r²SCAN+D3(BJ) gives BaBi2O4 [C2/m] a lattice constant a of 19.65 Å, a lattice constant b of 4.428 Å, a lattice constant c of 6.152 Å, a density of 7.688 g/cm³, a mean distance to the nearest neighbour of 2.147 Å and a β of the conventional cell of 92.05 °. AM05 predicts that neutral V_Sn (next to 1 Ge, 1 Si and 2 Sn) in Sn3Ge2Si7 [Cm] (36-site supercell) has a density of states within about 0.4 eV of the Fermi level of 0.139 states/eV per atom. PET-OMat-S (machine-learned potential) gives Cd4AsSe2I [I-4] an elastic constant C44 of 16.58 GPa, a Poisson's ratio (Hill average) of 0.343, a longitudinal speed of sound in a polycrystal of 3.213 km/s, a transverse speed of sound in a polycrystal of 1.572 km/s and an elastic Debye temperature of 164.9 K. r2SCAN predicts that a (100) slab of Pt4Ni3Sn [I4/mmm] (7.8 Å thick) (remark: doubtful: the cell isn't fully relaxed) has a magnetic moment of 0.41 μB per atom. M08-HX predicts that neutral Ge_Hf in HfGeO4 [P2_12_12] (24-site supercell) has a calculated widest gap near the Fermi level of 8.167 eV and a calculated gap between filled and empty levels of 8.167 eV. PBEsol gives Mn4FeAl5 [P4/mmm] a volume of 12.4 Å³ per atom. HISS+SOC predicts that an atomically thin sheet of HfPt2S6 [R-3] (N = 3 layers) has a calculated band gap of 2.70 eV. PBEsol gives Sn_Sb (site 2 of 2) in Y6As2Sb3Bi [P-1] (1-in-12 replacement) a density of states within about 0.4 eV of the Fermi level of 0.218 states/eV per atom. MEAM (force field) gives the (110) surface of TiPt [P4/mmm] (9.8 Å film) a surface energy of 2.87 J/m². r²SCAN+D3(BJ) gives In5GaSe6 [Cm] a formation energy of -0.66 eV per atom. r²SCAN+SOC gives Ca2Au3Zn6 [P31m] a density of states within about 0.4 eV of the Fermi level of 0.383 states/eV per atom. HSE06 gives a (110) slab of RuPdGa2 [Fm-3m] (6.4 Å thick) (remark: doubtful: it includes the strain energy of another functional's geometry) a surface energy of 1.35 J/m². AM05 gives La6ZnIn5 [Cmmm] a density of states within about 0.4 eV of the Fermi level of 0.788 states/eV per atom. TM gives a (11-20) slab of Ni2CuAl2 [P3m1] (7.9 Å thick) (remark: doubtful: it includes the strain energy of another functional's geometry) a surface energy of 1.97 J/m². MACE-MPA-0 (machine-learned potential) gives Ta5Rh4Pt [P4/mmm] a formation energy of -0.51 eV per atom. vdW-DF-cx predicts that an atomically thin sheet of ordered GeSe0.5Te0.5 [R3m] (N = 2 layers) (remark: doubtful) has a work function of 3.43 eV.